Within PBEsol, tetragonal TiSrBaO4 (100) (I4mm) (5.9 Å film) is found to have an E_surf of 1.08 J m-2.